Calculated properties

When In$_{3}$Al$_{2}$P$_{2}$N$_{2}$As (Pm, no. 6) (+3% uniaxial strain along [001]) is calculated with DFT-r2SCAN, the total energy per atom referenced to zero strain is 7.759 meV per atom and the stress along the uniaxial loading direction (positive for tension) is 4.274 GPa.

We ran SevenNet-l3i5 (machine-learned potential) on TaNb$_{6}$Co$_{6}$ (R$\bar{3}$m, no. 166) (+0.75% biaxial strain in the (10-10) plane) and found that its total energy per atom referenced to zero strain is 1.282 meV per atom and its mean in-plane normal stress in the tension-positive convention is 1.881 GPa.

We ran DFT-r2SCAN on ScVTa$_{2}$O$_{8}$ (P2, no. 3) (+3% biaxial strain in the (001) plane, other dimensions held) (remark: doubtful) and found that its total energy per atom referenced to zero strain is 27.14 meV per atom.

When La3YIn4 (P4/mmm) (+1.5% uniaxial strain along [100]) is calculated with MACE-MPA-0 (machine-learned potential), the total energy per atom referenced to zero strain is 0.331 meV per atom and the stress along the uniaxial loading direction (positive for tension) is 0.218 GPa.

When rock-salt SnTe (Fm$\bar{3}$m, no. 225) (-1.6% uniaxial strain along [001]) is calculated with DFT-PBEsol, the total energy per atom referenced to zero strain is 3.537 meV per atom and the stress along the uniaxial loading direction (positive for tension) is -2.345 GPa.

When Ba$_{8}$Sn$_{3}$GeP$_{8}$ (P1, no. 1) (-2.4% biaxial strain in the (001) plane, other dimensions held) is calculated with DFT-r2SCAN (remark: doubtful), the total energy per atom referenced to zero strain is 11.92 meV per atom.

We ran DFT-r2SCAN on Cs$_{2}$CoSeSF (Cm, no. 8) (+1% uniaxial strain along [11-20]) and found that its total energy per atom referenced to zero strain is 0.493 meV per atom and its stress along the uniaxial loading direction (positive for tension) is 0.691 GPa.

When Yb$_{2}$Eu$_{2}$Bi$_{2}$O (I4/mmm, no. 139) (+4.5% biaxial strain in the (001) plane, other dimensions held) is calculated with MACE-MPA-0 (machine-learned potential), the total energy per atom referenced to zero strain is 42.01 meV per atom and the mean in-plane normal stress in the tension-positive convention is 4.592 GPa.